(11-20) rhombohedral AuAg surface (R-3m, rhombohedral), thickness t = 5.8 Å by WC (remark: doubtful: it includes the strain energy of another functional's geometry) → surface energy γ 1.16 J/m²
MgCu2GeTe4 (I-4), neutral Cu vacancy (site 1 of 2), 32-atom cell, from the pure elements by PBE+D3 (remark: doubtful: it includes the strain energy of another functional's geometry) → formation enthalpy 0.25 eV
(11-20) rhombohedral MgSnAs$_2$ surface (R3m, rhombohedral), thickness t = 6.5 Å by RPBE → conduction band minimum below the vacuum level 4.67 eV
CaBeTiPb2 (P4/nmm), (100) surface, 6.7 Å film by r2SCAN → DOS within ~0.2 eV of E$_F$ 0.401 states/eV per atom, spin polarisation near the Fermi level -9.85 %, largest local magnetic moment (spin contribution) 0.825 μB
trigonal GeSi$_4$C$_5$ (P3m1, trigonal), Ga-for-Ge substitution ($\mathrm{Ga_{Ge}}$), 1 out of 4 by PBE → lattice parameter along the a axis 3.131 Å, cell parameter along the c axis 12.88 Å, mean dopant–neighbour distance over the 4 closest atoms 2.020 Å, volume change per atom 0.289 %
rhombohedral GeSi$_4$ (R3m, rhombohedral), neutral vacant Si site ($\mathrm{Va_{Si}}$) (site 2 of 8), in the germanium-rich limit, using a cell of 40 atoms by PET-OMAD-S (machine-learned potential) → formation enthalpy 3.01 eV
4H-SnSe$_2$, 2D sheet, 3 monolayers by PBE+D3(BJ) (remark: doubtful) → conduction band minimum below the vacuum level 5.35 eV; vs measured: SnSe2 (P-3m1): electron affinity = 5.18 eV (n-type)
monoclinic Ni$_2$Cl$_3$Br (C2/m, monoclinic), 2D sheet, 2 monolayers by PBE → conduction band minimum below the vacuum level 5.38 eV
triclinic Sc$_6$YGaN$_8$ (P-1, triclinic) by PBEsol0 → theoretical band gap E$_g$ 1.96 eV
In4SbAsP2 (P-42m) by PBE (remark: doubtful) → Debye temperature derived from elastic moduli 222.7 K
(110) tetragonal WMoGe$_2$Si$_2$ surface (P4mm, tetragonal), thickness t = 4.6 Å by PBEsol (remark: doubtful: it includes the strain energy of another functional's geometry) → surface energy γ 2.15 J/m²
NiAs-type MgTe, neutral O interstitial defect ($\mathrm{O_{i}}$), 48-atom supercell by PBE+D3 → theoretical maximum gap around the Fermi energy 1.235 eV, theoretical energy of the lowest unoccupied state relative to the highest occupied state 1.235 eV; vs measured: undoped MgTe (phase not stated): band gap = 3.49 eV
In2Al5AsSb6 (P1), Ga substituting for Al (site 4 of 5), 1 in 10 by PBE → theoretical maximum gap around the Fermi energy 0.537 eV, theoretical energy of the lowest unoccupied state relative to the highest occupied state 0.537 eV
hexagonal TaWSe$_4$ (P-6m2, hexagonal), neutral vacant W site ($\mathrm{Va_{W}}$), vs. pure elements, 24 atoms/cell by PBEsol (remark: doubtful: it includes the strain energy of another functional's geometry) → formation enthalpy 4.79 eV
tetragonal Pd$_5$Pt$_7$Zn$_2$Al$_2$ (I-42m, tetragonal) by PBEsol → heat of formation -0.50 eV per atom
(11-20) rhombohedral TaNbFe$_4$Al$_2$ surface (R-3m, rhombohedral), thickness t = 8.4 Å by PBEsol (remark: doubtful) → electron work function 4.63 eV
tetragonal ZrVF$_6$ (I4/mmm, tetragonal), Ta-for-Zr substitution ($\mathrm{Ta_{Zr}}$), 1 out of 4 by PBEsol → energy of substitution 4.15 eV
orthorhombic TiMn$_2$Sn (Ama2, orthorhombic) by MACE-MPA-0 (machine-learned potential) (remark: without LO-TO splitting) → ω$_{max}$(Γ) 218 cm^-1
(010) orthorhombic V$_2$HfTa$_2$C$_5$ surface (Immm, orthorhombic), thickness t = 4.4 Å by r2SCAN → electron work function 3.25 eV
monoclinic Au$_2$P$_3$ (C2/m, monoclinic), Cd-for-Au substitution ($\mathrm{Cd_{Au}}$) (2-fold site), 1 out of 12 by PBE → lattice parameter along the a axis 5.977 Å, b 14.66 Å, cell parameter along the c axis 4.795 Å, mean dopant–neighbour distance over the 2 closest atoms 2.511 Å, volume change per atom 0.906 %
hexagonal Ac$_3$In (P6$_3$/mmc, hexagonal), neutral vacant Ac site ($\mathrm{Va_{Ac}}$), 24-atom supercell by r2SCAN → DOS within ~0.4 eV of E$_F$ 1.069 states/eV per atom
rock-salt CaSe (Fm-3m) by PBE0@PBE → theoretical smallest direct gap 4.884 eV; vs measured: smallest direct gap = 4.9 eV (NaCl structure, 2 K, at X)
InGaS3 (R3c), neutral Ga vacancy, 30-atom cell, from the pure elements by LDA (remark: doubtful: it includes the strain energy of another functional's geometry) → formation enthalpy 4.72 eV
hexagonal TaNbN$_2$ (P-6m2, hexagonal), neutral Ta on the Nb site ($\mathrm{Ta_{Nb}}$), vs. pure elements, 36 atoms/cell by MACE-MPA-0 (machine-learned potential) → formation enthalpy -0.06 eV
ZrTiSi2 (Pmn21), (100) surface, 7.5 Å film by PBE → electron work function 3.72 eV
BaNi2As2 (C2/m), (001) surface, 11.7 Å film by optB88-vdW → electron work function 4.38 eV
orthorhombic La$_3$In$_8$Pb (Pmmm, orthorhombic), Cd-for-In substitution ($\mathrm{Cd_{In}}$) (site 3 of 5), 6.25% Cd substitution by r2SCAN (remark: doubtful) → DOS within ~0.4 eV of E$_F$ 0.470 states/eV per atom
BeCd4Se2Te3 (Cm) by LDA → average electron effective mass 0.07 m_0
(010) monoclinic In$_3$GaN$_4$ surface (Cm, monoclinic), thickness t = 8.7 Å by PBEsol+D3(BJ) → conduction band minimum below the vacuum level 4.81 eV
Fe2STe, sheet by PBE (remark: doubtful) → electron work function 4.85 eV
rhombohedral AuZn (R-3m, rhombohedral) by AM05 → DOS within ~0.4 eV of E$_F$ 0.277 states/eV per atom
Sr2ZrSnO6 (I4/m), neutral Zr vacancy, 40-atom cell by PBE → total spin moment per cell 4 μB, largest local magnetic moment (spin contribution) 0.393 μB